Calculated properties

compound & symmetry & case & measured & functional & remark & result \\
\hline
Ca$_2$WPN$_5$ & Pmc2$_1$ & - & - & G0W0 with the Wannier-Mott model (from r²SCAN) & with the binding by the Wannier-Mott model & computed optical band gap (G0W0-BSE) 1.63 eV \\
CsHgSbSe3 & P21/c & - & - & r²SCAN+rVV10 & - & atomic volume 32.6 Å^3/atom \\
Co$_5$H & I4/m & double counting: fixed, kelvin: 1200 & - & PBEsol+DMFT at 1200 K with a fixed double counting, paramagnetic & - & charge gap of the paramagnetic DMFT solution 0.0 eV; DFT+DMFT mass enhancement factor 1.9; DMFT Sommerfeld coefficient C$_{el}$/T per formula unit 67.5 mJ/(mol K²); largest long-lived local moment of the paramagnet along a single axis from dynamical mean-field theory 0.9 μB; largest DMFT instantaneous on-site magnetic moment (z component) 1.61 μB \\
PbNbS3 & Pma2 & - & - & DFT (r2SCAN) & - & E$_{form}$ -0.96 eV atom⁻¹ \\
HfS$_2$ & P6$_3$mc & - & - & DFT (PBE) & - & E$_{form}$ -1.58 eV atom⁻¹ \\
KCo$_2$F$_6$ & Pmn2$_1$ & - & - & r²SCAN+U & - & atomic volume 13.7 Å^3/atom \\
KAu5S4 & I4/m & - & - & HSEsol & - & magnetic moment 0.00 μB/atom \\
CaGdCrO$_4$ & Aem2 & - & - & DFT (r2SCAN) & - & E$_{form}$ -3.14 eV atom⁻¹ \\
CsCuFe2S4 & Cm & - & - & DFT (r2SCAN) & - & maximum local moment m$_{max}$ 3.37 μB; magnetization 0.00 T; lowest energy among non-FM spin configurations, referenced to FM -411 meV per magnetic atom \\
ordered CsTe$_{0.5}$S$_{1.5}$ & Pnma & - & - & r²SCANh & - & E$_{form}$ -0.89 eV atom⁻¹ \\
Ca$_2$TiTaO$_6$ & P2$_1$/c & - & - & DFT (r2SCAN) & - & magnetic moment 0.00 μB/atom \\
Mn$_3$Br$_2$Cl$_5$ & P$\bar{1}$ & - & - & r²SCAN+rVV10 & - & E$_{form}$ -1.42 eV atom⁻¹ \\
Gd$_2$B$_4$C & Immm & - & - & DFT (r2SCAN) & - & E$_{form}$ -0.58 eV atom⁻¹ \\
ordered Rb₀.₅K₁.₅PtTe₂ & Pmm2, No. 25 & - & - & r²SCAN+rVV10 & - & theoretical density 5.65 g/cc; formation energy with respect to competing phases 2 meV atom⁻¹; atomization energy per atom 3.52 eV atom⁻¹ \\
MgTi$_4$MnBi$_2$ & I4/mcm & - & - & DFT (r2SCAN) & - & E$_{form}$ -0.12 eV atom⁻¹ \\
LiHo(CN$_2$)$_2$ & C2/m & - & - & DFT (r2SCAN) & - & atomic volume 13.7 Å^3/atom \\
Ge$_2$SiO$_6$ & P2/m & - & - & hybrid DFT (HSE06) & - & computed electronic band gap 4.63 eV \\
PbIF & I4/mmm & - & - & hybrid DFT (HSE06) & - & computed electronic band gap 2.97 eV \\
EuNi$_2$Pt$_3$H$_3$ & P6mm & - & - & DFT (r2SCAN) & - & shear modulus 50 GPa; tensile modulus 134 GPa \\
PtGeTe & Pca2$_1$ & - & - & r²SCAN+rVV10 & - & magnetic moment 0.00 μB/atom \\
ScFe2 & Fd-3m & transition: Curie & ScFe2 (C14 MgZn2 type, P63/mmc): Curie temperature 545 K (polycrystal, Faraday magnetization) & PBE force theorem, Monte Carlo & - & T$_C$ from force-theorem J$_{ij}$ 830 K \\
Cr$_2$SeSI$_2$ & Imm2 & - & - & r²SCAN+rVV10 & - & theoretical density 4.95 g/cc; formation energy with respect to competing phases 43 meV atom⁻¹; atomization energy per atom 3.47 eV atom⁻¹ \\
β-SnSe & Cmcm & - & SnSe (Pnma): cohesive energy 619 kJ/mol, or 3.21 eV per atom (heats of formation); SnSe (orthorhombic, Pnma): density 6.18 g/cm³ & r²SCAN+rVV10 & - & theoretical density 6.21 g/cc; formation energy with respect to competing phases 20 meV atom⁻¹; atomization energy per atom 3.54 eV atom⁻¹ \\
MgAg$_5$Ga$_3$ & R$\bar{3}$c & - & - & DFT (PBE) & - & computed electronic band gap 0.00 eV \\